Compound & Symmetry & System & Functional & Remark & Result \\
\hline
α-quartz SiO$_2$ & - & vacancy–C complex (V$_{O}$–C$_{Si}$), net spin moment: 0 μB for charge +2, 1 μB for charge +1, metastable defect configuration for charge +1 & HISS & one charge is never the lowest (negative U); an unsure charge correction; such values missed their lab check & vertical emission energy for radiative capture of an electron by the defect in charge state +2 1.77 eV; vertical photoionisation energy for electron release from charge state +1 6.68 eV; vertical PL energy, valence band hole captured by the defect at q = +1 2.29 eV; vertical photoionization energy for hole emission from charge state +2 7.21 eV \\
the reaction SiBr3* → SiBr2* + Br* on Mo/Si-terminated tetragonal MoSi2(110) & - & - & harmonic transition-state theory on optB88-vdW//rev-vdW-DF2 & the same calculation in rev-vdW-DF2 missed its lab check on barriers & log10 of the rate constant of the forward reaction in s⁻¹ at 200 °C 11.4; log10 of the rate constant of the forward reaction in s⁻¹ at 300 °C 11.5; log10 of the rate constant of the forward reaction in s⁻¹ at 400 °C 11.7; log10 of the reverse reaction rate per site in s⁻¹ at unit coverages and 300 °C 7.4 \\
the second transition state in the aqueous cleavage of the Ge-O bond of Ge(OH)3-OGe(OH)3 (a cluster model of GeO2) by water & - & 4 further explicit waters, in pure water, associative path; at this point: H transfer & ωB97M-V/SMD//B3LYP-D4 & - & Ge(central)–O(leaving) Wiberg index 0.64; IAO partial charge of the central Ge 1.72 e; IAO charge on the leaving O -0.92 e \\
B$_4$C & Cm & K at an interstitial site, chemical potentials referenced to the elemental phases & r2SCAN with HSE06 band edges & a lower state may be missing; not checked against measurements & formation energy ΔE$_f$ with the Fermi level at the center of the bandgap 10.21 eV; energetically most favorable charge state, Fermi level halfway between VBM and CBM 1 e \\
amorphous In-Zn mixed oxide with a molar In-to-Zn ratio of 1:3 & - & mean spectrum of 8 random O atoms, quenched structure 5, no defects, broadening of 1 eV, energy axis shifted so the ZnO peak matches experiment & LAK with a full core hole on r2SCAN geometries & not checked against measurements; a learned potential made the glass & absorption cross-section at the only O K-edge peak 0.95 Mb \\
anatase TiO$_2$ & I4$_1$/amd & substitutional Co on the Ti site, total magnetization (μB): 2 for q = +1, 1 for q = 0 & HISS & the same atoms are lower as another defect; a lower electronic state was found; such values missed their lab check & vertical emission energy for radiative capture of an electron by the defect in charge state +1 1.65 eV \\
W & Im-3m & ordered alloy with Ca on 1 of 16 W sites, neutral W15Ca cell of symmetry Pm-3m, in tension along [100], other stresses relaxed & RPBE & - & true tensile stress σ at ε = 13.9% 23.7 GPa; true tensile stress σ at ε = 15% 23.6 GPa; true tensile stress σ at ε = 16.2% 22.9 GPa; true tensile stress σ at ε = 17.5% 22.6 GPa \\
the gas-phase oxidative addition Ru(CH3)Cp(CO) + CH4 → RuH(CH3)2Cp(CO) & - & - & transition-state theory with Eckart tunneling on r2SCAN-D4//ωB97X-D3(BJ) & the same calculation in ωB97M-V missed its lab check on rates; one step's saddle wasn't found in DFT; may be far slower at low pressure & log₁₀ of the rate coefficient in cm³ molecule⁻¹ s⁻¹ at 100 °C in the high-pressure limit -14.3; log₁₀ of the rate coefficient in cm³ molecule⁻¹ s⁻¹ at 200 °C in the high-pressure limit -14.2; log₁₀ of the rate coefficient in cm³ molecule⁻¹ s⁻¹ at 300 °C in the high-pressure limit -14.1; log₁₀ of the rate coefficient in cm³ molecule⁻¹ s⁻¹ at 400 °C in the high-pressure limit -14.0 \\
excess Ag atom in non-crystalline Si$_3$N$_4$ & - & mean over the most stable site of each cell & r2SCAN meta-GGA & not checked against measurements; a learned potential made the glass; the guest binds to a flaw of the glass in some cells; a charge between them is left out, as it didn't stay on the guest & (+/-) charge transition level above the VBM 1.90 eV \\
gas-phase reaction NbF$_5$ + CH$_3$SH → Nb(CH$_3$S)F$_4$ + HF & - & - & r2SCAN-D4//ωB97X-D3(BJ) & the same calculation in ωB97M-V missed its lab check on transition metals' reaction enthalpies & 298 K reaction enthalpy 56.4 kJ/mol \\
fluorinated wurtzite ZnO(10-10) (F coverage 11.9 nm⁻²) & - & Si atom (bonded to 2 N and 2 C) of intact adsorbed SiMe2(NMe2)2, surface coverage 0.75 nm⁻² & r2SCAN ΔSCF on r2SCAN+rVV10 geometries & not checked against measurements; the surface is metastable, as it has a lower form; a bond of the surface opens & Si 2p3/2 XPS peak shift in binding energy, referenced to the Si site bonded to 2 N and 2 C in SiMe2(NMe2)2 gas 1.76 eV; initial-state part of the Si 2p3/2 shift (relative to Si bonded to 2 N and 2 C in gaseous SiMe2(NMe2)2) 2.62 eV; final-state (screening) part of the Si 2p3/2 shift (relative to Si bonded to 2 N and 2 C in gaseous SiMe2(NMe2)2) -0.86 eV \\
a-InGaZnO (In:Ga:Zn = 2:3:1) & - & H atom (of a hydroxyl; nearest O at 0.989 and 1.81 Å; its O has In at 2.22 Å (which has 6 O), In at 2.23 Å (6 O), In at 2.27 Å (6 O)) at interstitial H (charge -1; as a hydroxyl; nearest metals In at 2.6 Å, In at 2.7 Å, In at 2.7 Å, In at 2.8 Å and In at 2.9 Å) & LAK on r2SCAN geometries & such values missed their lab check, which had only other elements; a learned potential made the glass; it may ionize in a larger cell; metals trap two of the electrons, and in HSE06 such forms are almost never as stable as charge +1; includes a lasting rearrangement of the glass & ²H QCC (C_Q) 0.219 MHz; asymmetry parameter of the nuclear quadrupole interaction 0.04 \\
amorphous In-Ga oxide (In:Ga = 1:5) & - & Ga atom (bonded to 4 O; 3.40 Å from the defect) at an O vacancy with two H 3.9 and 4.1 Å away (charge 0; as two H on metals; the missing O was bonded to 3 Ga; the metals nearest to the vacant site are Ga at 2.1 Å, Ga at 2.1 Å, Ga at 2.8 Å, Ga at 2.9 Å and Ga at 2.9 Å) & LAK on r2SCAN geometries & such values missed their lab check; a learned potential made the glass; includes a lasting rearrangement of the glass & C_Q(⁷¹Ga) -13.4 MHz \\
bare tetragonal SrTiO3(001), SrO-ended & - & ordered monolayer of the thiol C12H26S (R-SH → RS* + H*, R = dodecyl, H* on a surface anion), Γ = 3.3 molecules nm⁻², 1/cell & r2SCAN+rVV10 on rev-vdW-DF2 geometries & not checked against measurements & grafting energy per molecule from the vapour onto the ungrafted surface (favourable when negative) -2.39 eV \\
Mg-doped monoclinic Hf$_{0.25}$Zr$_{0.75}$O$_2$ (P21/c) with Mg on 6.25% of cation sites and charge-compensating vacancies on 3.12% of O sites & - & fully relaxed, single Zr$_{23}$Hf$_7$Mg$_2$O$_{62}$ SQS & r2SCAN+rVV10 & not checked against measurements & energy referenced to the polar Pca21 structure -38.5 meV per formula unit \\
monoclinic HfO$_2$ & P2$_1$/c & Li–In complex (Li$_{i}$–In$_{Hf}$), q = +1, S = 1/2, approximately C1 symmetry & r2SCAN on HSE06 geometries & - & combined contribution of all hafnium atoms to the net spin magnetisation -0.04 electrons; combined contribution of all indium atoms to the net spin magnetisation 0.00 electrons; combined contribution of all lithium atoms to the net spin magnetisation 0.00 electrons; combined contribution of all oxygen atoms to the net spin magnetisation 1.04 electrons \\
reaction Al(C2H5)* → Al* + C2H5* on Al/Cu-terminated η2-CuAl(001) (axes b < c < a) & - & - & r2SCAN+rVV10//rev-vdW-DF2 & this method puts whole depositions too far uphill & reaction energy with each species adsorbed separately -0.18 eV \\
loss of one O atom from adsorbed MoO$_2$I$_2$ to the Mo(321) surface, leaving MoOI$_2$* and O*, at a CO precoverage of 7.2 per nm² & - & surface cell area 1.11 nm² & harmonic transition-state theory on optB88-vdW//rev-vdW-DF2 & the same calculation in rev-vdW-DF2 missed its lab check on clean surfaces' barriers; the layer rearranges into a higher form than its reference, and a lower one may exist; it may split as it lands; the saddle has no imaginary mode on a rigid slab; the surface itself rearranges; may be too fast, as any rise to the separated fragments isn't counted & log10 of the rate constant of the forward reaction in s⁻¹ at 200 °C 9.6; log10 of the rate constant of the forward reaction in s⁻¹ at 300 °C 10.1; log10 of the rate constant of the forward reaction in s⁻¹ at 400 °C 10.5 \\
gaseous Ta(NtBu)(OH)3 & - & name: (tert-butylimido)trihydroxotantalum & binary-encounter-Bethe (BEB) theory on G0W0 levels//ωB97X-D3(BJ) & not checked against measurements & total electron-impact ionization cross section at 10 eV 0.196 Å²; total electron-impact ionization cross section at 12 eV 0.796 Å²; total electron-impact ionization cross section at 15 eV 3.29 Å²; total electron-impact ionization cross section at 20 eV 8.70 Å²; total electron-impact ionization cross section at 30 eV 16.4 Å²; total electron-impact ionization cross section at 50 eV 23.0 Å² \\
a-InGaZnO (In:Ga:Zn = 2:1:2) & - & O atom (bonded to 2 Ga and 2 Zn; 3.90 Å from the defect) at an O vacancy (charge +2; the missing O was bonded to 2 In and 1 Zn; nearest metals In at 2.3 Å, Zn at 2.6 Å, Zn at 2.8 Å, In at 2.9 Å and Zn at 3.2 Å) & r2SCAN meta-GGA & such values missed their lab check; a learned potential made the glass & oxygen-17 quadrupolar coupling C_Q 1.72 MHz; asymmetry parameter of the nuclear quadrupole interaction 0.32 \\
substitutional O on the site of a threefold N with two Si and one Ga neighbours, near the Si$_3$N$_4$/polar Al$_{0.25}$Ga$_{0.75}$N interface & - & 1.4 Å into the a-Si$_3$N$_4$ layer from interface 1 with the (0001) metal face of Al$_{0.25}$Ga$_{0.75}$N & HSE06 hybrid DFT & one site in one model; its depth differs with its charge & net spin moment, q = -2 0.00 μ_B; shortest bond length of the O atom, to Si, charge state -2 1.595 Å; partial charge of the oxygen atom from intrinsic atomic orbitals, charge state -2 -0.89 e \\
(001) facet of SnF$_4$ & - & reaction Sn(dmae)3* + F* → Sn vacancy + SnF(dmae)3(g) (dmae = 2-dimethylaminoethoxide) at a top Sn atom (originally bonded to 6 F), 1.65 nm² surface cell & RPBE//r2SCAN+rVV10 & not checked against measurements; a state may be metastable; crowded by its periodic images & E$_{des}$(etch product) 1.16 eV \\
monoclinic ZrO$_2$ & P2$_1$/c & Ta–Al complex (Ta$_{Zr}$–Al$_{Zr}$), charge +1, spin 1/2, about C1 symmetry, nucleus: O with 1 Al at 2.07 Å and 2 Zr at 2.31 to 2.36 Å, with the most spin & HSE06 hybrid DFT & a lower, rearranged state exists & site-projected net spin of p character (PAW sphere) 0.701 electrons \\
gaseous La(vinyl)3 & - & name: trivinyllanthanum & binary-encounter-Bethe (BEB) theory on G0W0 levels//ωB97X-D3(BJ) & not checked against measurements & total electron-impact ionization cross section at 70 eV 22.8 Å²; total electron-impact ionization cross section at 100 eV 21.7 Å²; total electron-impact ionization cross section at 200 eV 16.7 Å²; total electron-impact ionization cross section at 500 eV 9.58 Å²; total electron-impact ionization cross section at 1000 eV 5.75 Å² \\
TiN & Fm-3m & open step (edge ∥ [11-2]) on the (111) surface (N termination), vicinal (243), 8.9 Å terraces, step height one layer, no reconstruction, lowest-energy PBEsol edge termination at mid-range μ, minimum edge CN = 3 on N, N deficit of 1 per period vs. bulk plus terraces, for N with CN = 5 within 2.53 Å & DFT (PBEsol) & - & outward displacement from the bulk position normal to the vicinal surface -0.09 Å; average bond length change relative to bulk -1.9 % \\
the aqueous equilibrium [Cd(C6H4O2)(H2O)3] ⇌ [Cd(C6H4O2)(OH)(H2O)2]⁻ + H⁺ & - & ligand, in any protonation state: catecholate & r2SCAN-D4/SMD//B3LYP-D4 with 12 explicit outer waters & the same calculation in ωB97M-V/SMD missed its lab check; the method's mean absolute error on like measurements is 2.6 log units & pK_a at 25 °C 8.8 \\
wurtzite GaN & P6$_3$mc & Mg–Mg complex (Mg$_{Ga}$–Mg$_{Ga}$), charge -1, spin 1/2, about Cs symmetry, nucleus: Ga with 4 N at 1.93 to 1.95 Å, 1.93 Å from the atom with the most spin, mean of 2 alike & DD-PBE0 on HSE06 geometries & the isotropic part lacks core polarization & A$_{iso}$(⁶⁹Ga) -90.4 MHz; anisotropic part (A∥ − a$_{iso}$)/2 of the ⁶⁹Ga hyperfine interaction -1.84 MHz \\
amorphous Ga$_2$O$_3$ & - & O atom (neighbours Ga at 1.83 Å (which has 4 O), Ga at 1.88 Å (4 O), Ga at 2.02 Å (4 O); H at 2.23 Å; 2.1 Å from the defect) at an O vacancy holding one H (charge +1; as H on metal; the missing O was bonded to 3 Ga; nearest metals Ga at 1.7 Å, Ga at 1.9 Å, Ga at 2.3 Å, Ga at 3.0 Å and Ga at 3.7 Å) & r2SCAN meta-GGA & such values missed their lab check; a learned potential made the glass & oxygen-17 quadrupolar coupling C_Q 5.14 MHz; asymmetry parameter of the nuclear quadrupole interaction 0.37 \\
zinc-blende GaP & F-43m & Zr on Ga's site, charge +1, atom: Ga with 4 P at 2.35 to 2.38 Å, 3.9 Å from the defect & r2SCAN ΔSCF & such values missed their lab check, which had only other elements; one k-point can split like atoms by about 0.3 eV & Ga 2p binding energy shift with respect to the pristine bulk 0.33 eV; initial-state Ga 2p binding-energy shift with respect to the pristine crystal 0.35 eV; screening contribution to the Ga 2p binding-energy shift with respect to the pristine crystal -0.02 eV \\
a-InGaZnO (In:Ga:Zn = 1:2:1) & - & Ga atom (bonded to 4 O; 3.42 Å from the defect) at an O vacancy with two H 2.2 and 4.7 Å away (charge +2; as one H on metal and a hydroxyl; the missing O was bonded to 2 In, 1 Ga and 1 Zn; the metals nearest to the vacant site are Zn at 2.0 Å, Ga at 2.1 Å, In at 2.5 Å, In at 2.9 Å and Ga at 3.2 Å) & HSE06 on r2SCAN geometries & such values missed their lab check; a learned potential made the glass & C_Q(⁷¹Ga) 8.9 MHz \\
Cl$_2$ on fluorinated r-SnO$_2$(110) with terminal and bridging F densities of 4.7 and 4.7 nm⁻² & - & 0.78 intact molecules per nm² & r2SCAN+rVV10 & the gap nearly closes, so it's sensitive to the cell and method & closest-contact distance between adsorbate Cl and surface Sn atoms not bonded to each other 3.90 Å; largest Δr(Cl–Cl) upon adsorption 0.009 Å \\
an extra Ge atom in amorphous Ta2O5 & - & charge 0, mean over cells' lowest sites & r2SCAN meta-GGA & this method missed its lab check; a learned potential made the glass & nearest-neighbor distance of Ge 1.94 Å \\